| Crystal | Case | Functional | Remark | ²⁵Mg isotropic hyperfine coupling constant [MHz] | Anisotropic ²⁵Mg hyperfine coupling constant b (A∥ = a + 2b) [MHz] |
|---|---|---|---|---|---|
| magnesium oxide | V(Mg), charge 0, spin 1, about D4h symmetry, nucleus: Mg with 6 O at 2.01 to 2.23 Å, 2.23 Å from the atom with the most spin, mean of 2 alike | DD-PBE0 on HSE06 geometries | HSE06, which gave the structure, may spread the hole too far; the isotropic part lacks core polarization | 2.52 | -0.49 |